{"compound": "o-HfO₂", "space_group": "Pca2₁", "system": "migration of the Mo interstitial, path: the lowest for long-range travel along one line, charge +2", "method": "GGA-PBEsol", "remark": "a change of spin could lower the barrier; a rival form or path lies close; not checked against measurements", "lowest principal value of the saddle's elastic dipole less the ground state's orientation average (positive if it expands the crystal) [eV]": -16.6, "middle principal value of the saddle's elastic dipole less the ground state's orientation average (positive if it expands the crystal) [eV]": 3.2, "highest principal value of the saddle's elastic dipole less the ground state's orientation average (positive if it expands the crystal) [eV]": 10.7}
{"compound": "θ-Al₂O₃", "system": "migration of the Ge interstitial, path: the lowest for long-range travel along one line, charge 0", "method": "HSE", "remark": "not checked against measurements", "lowest principal value of the saddle's elastic dipole less the ground state's orientation average (positive if it expands the crystal) [eV]": -7.3, "middle principal value of the saddle's elastic dipole less the ground state's orientation average (positive if it expands the crystal) [eV]": -4.9, "highest principal value of the saddle's elastic dipole less the ground state's orientation average (positive if it expands the crystal) [eV]": 5.8}
{"compound": "wurtzite BeO", "space_group": "P6₃mc", "system": "Be-vacancy-assisted migration of Be-site Cu, path: the lowest for long-range travel within one plane, charge -2", "method": "r²SCAN", "remark": "a rival form or path lies close; the supercell may bias an open shell's anisotropy; not checked against measurements", "lowest principal value of the saddle's elastic dipole less the ground state's orientation average (positive if it expands the crystal) [eV]": -5.1, "middle principal value of the saddle's elastic dipole less the ground state's orientation average (positive if it expands the crystal) [eV]": -3.3, "highest principal value of the saddle's elastic dipole less the ground state's orientation average (positive if it expands the crystal) [eV]": 9.0}
{"compound": "fcc Ir", "space_group": "Fm-3m", "system": "He migration by the interstitial mechanism, path: the lowest for long-range travel", "method": "RPBE", "remark": "the same calculation in PBEsol missed its lab check", "lowest principal value of the saddle's elastic dipole less the ground state's orientation average (positive if it expands the crystal) [eV]": -8.8, "middle principal value of the saddle's elastic dipole less the ground state's orientation average (positive if it expands the crystal) [eV]": -0.1, "highest principal value of the saddle's elastic dipole less the ground state's orientation average (positive if it expands the crystal) [eV]": 13.2}
{"compound": "rutile SnO2", "space_group": "P42/mnm", "system": "As migration by the interstitial mechanism, path: the lowest for long-range travel, charge +3", "method": "r²SCAN", "remark": "depends on the cell's size; a rival form or path lies close; not checked against measurements", "lowest principal value of the saddle's elastic dipole less the ground state's orientation average (positive if it expands the crystal) [eV]": -20.1, "middle principal value of the saddle's elastic dipole less the ground state's orientation average (positive if it expands the crystal) [eV]": 8.1, "highest principal value of the saddle's elastic dipole less the ground state's orientation average (positive if it expands the crystal) [eV]": 19.1}
{"compound": "hexagonal close-packed Ru", "system": "migration of the F interstitial, path: the lowest for long-range travel along one line", "method": "r²SCAN", "remark": "the same calculation in PBEsol missed its lab check", "lowest principal value of the saddle's elastic dipole less the ground state's orientation average (positive if it expands the crystal) [eV]": -19.8, "middle principal value of the saddle's elastic dipole less the ground state's orientation average (positive if it expands the crystal) [eV]": 8.3, "highest principal value of the saddle's elastic dipole less the ground state's orientation average (positive if it expands the crystal) [eV]": 8.3}
{"compound": "β-N₄Si₃", "system": "migration of the Pd interstitial, path: the lowest for long-range travel along one line, charge 0", "method": "r²SCAN", "remark": "not checked against measurements", "lowest principal value of the saddle's elastic dipole less the ground state's orientation average (positive if it expands the crystal) [eV]": -1.4, "middle principal value of the saddle's elastic dipole less the ground state's orientation average (positive if it expands the crystal) [eV]": 0.9, "highest principal value of the saddle's elastic dipole less the ground state's orientation average (positive if it expands the crystal) [eV]": 0.9}
{"compound": "B1 MgO", "system": "O-vacancy-assisted migration of O-site Cl, path: the lowest for long-range travel, charge +3", "method": "GGA-PBEsol", "remark": "a rival form or path lies close; an unconfirmed saddle; not checked against measurements", "lowest principal value of the saddle's elastic dipole less the ground state's orientation average (positive if it expands the crystal) [eV]": -3.7, "middle principal value of the saddle's elastic dipole less the ground state's orientation average (positive if it expands the crystal) [eV]": 1.6, "highest principal value of the saddle's elastic dipole less the ground state's orientation average (positive if it expands the crystal) [eV]": 16.5}
{"compound": "face-centered cubic Al", "system": "migration of the F interstitial, path: the lowest for long-range travel", "method": "RPBE", "remark": "the same calculation in PBEsol missed its lab check", "lowest principal value of the saddle's elastic dipole less the ground state's orientation average (positive if it expands the crystal) [eV]": 1.1, "middle principal value of the saddle's elastic dipole less the ground state's orientation average (positive if it expands the crystal) [eV]": 2.3, "highest principal value of the saddle's elastic dipole less the ground state's orientation average (positive if it expands the crystal) [eV]": 2.4}
{"compound": "rhombohedral LaAlO3", "space_group": "R-3c", "system": "Cl migration by the interstitial mechanism, path: the lowest for long-range travel, charge +1", "method": "GGA-PBEsol", "remark": "rough, as the host's stress is far from linear; a rival form or path lies close; depends on the cell's size; not checked against measurements", "lowest principal value of the saddle's elastic dipole less the ground state's orientation average (positive if it expands the crystal) [eV]": -12.1, "middle principal value of the saddle's elastic dipole less the ground state's orientation average (positive if it expands the crystal) [eV]": -6.9, "highest principal value of the saddle's elastic dipole less the ground state's orientation average (positive if it expands the crystal) [eV]": 17.5}
{"compound": "beta-Ga₂O₃", "space_group": "C2/m", "system": "migration of the Na interstitial, path: the lowest for long-range travel along one line, charge +1", "method": "r²SCAN", "remark": "not checked against measurements", "lowest principal value of the saddle's elastic dipole less the ground state's orientation average (positive if it expands the crystal) [eV]": -5.1, "middle principal value of the saddle's elastic dipole less the ground state's orientation average (positive if it expands the crystal) [eV]": 1.2, "highest principal value of the saddle's elastic dipole less the ground state's orientation average (positive if it expands the crystal) [eV]": 7.1}
{"compound": "alpha-Ti", "space_group": "P6₃/mmc", "system": "Ti-vacancy-assisted migration of Ti-site Zr, path: the lowest for long-range travel", "method": "GGA-PBEsol", "remark": "a rival form or path lies close; this method missed its lab check", "lowest principal value of the saddle's elastic dipole less the ground state's orientation average (positive if it expands the crystal) [eV]": -3.7, "middle principal value of the saddle's elastic dipole less the ground state's orientation average (positive if it expands the crystal) [eV]": -3.0, "highest principal value of the saddle's elastic dipole less the ground state's orientation average (positive if it expands the crystal) [eV]": 4.7}
{"compound": "rutile GeO₂", "space_group": "P4₂/mnm", "system": "migration of the F interstitial, path: the lowest for long-range travel along one line, charge +1", "method": "GGA-PBEsol", "remark": "a rival form or path lies close; not checked against measurements", "lowest principal value of the saddle's elastic dipole less the ground state's orientation average (positive if it expands the crystal) [eV]": -13.3, "middle principal value of the saddle's elastic dipole less the ground state's orientation average (positive if it expands the crystal) [eV]": -3.6, "highest principal value of the saddle's elastic dipole less the ground state's orientation average (positive if it expands the crystal) [eV]": 9.0}
{"compound": "BN", "space_group": "F-43m", "system": "Ga migration by the vacancy mechanism, path: the lowest for long-range travel, on B's site, paired with a vacancy of B, charge -3", "method": "HSE", "remark": "not checked against measurements", "lowest principal value of the saddle's elastic dipole less the ground state's orientation average (positive if it expands the crystal) [eV]": -8.9, "middle principal value of the saddle's elastic dipole less the ground state's orientation average (positive if it expands the crystal) [eV]": -4.3, "highest principal value of the saddle's elastic dipole less the ground state's orientation average (positive if it expands the crystal) [eV]": 14.4}
{"compound": "face-centered cubic Rh", "system": "Rh-vacancy-assisted migration of Rh-site Ga, path: the lowest for long-range travel", "method": "RPBE", "remark": "the same calculation in PBEsol missed its lab check", "lowest principal value of the saddle's elastic dipole less the ground state's orientation average (positive if it expands the crystal) [eV]": 0.3, "middle principal value of the saddle's elastic dipole less the ground state's orientation average (positive if it expands the crystal) [eV]": 0.3, "highest principal value of the saddle's elastic dipole less the ground state's orientation average (positive if it expands the crystal) [eV]": 10.2}
{"compound": "4H-CSi", "system": "migration of the Sn interstitial, path: the lowest for long-range travel within one plane, charge 0", "method": "r²SCAN", "remark": "depends on the cell's size; not checked against measurements", "lowest principal value of the saddle's elastic dipole less the ground state's orientation average (positive if it expands the crystal) [eV]": -19.1, "middle principal value of the saddle's elastic dipole less the ground state's orientation average (positive if it expands the crystal) [eV]": -12.3, "highest principal value of the saddle's elastic dipole less the ground state's orientation average (positive if it expands the crystal) [eV]": 33.9}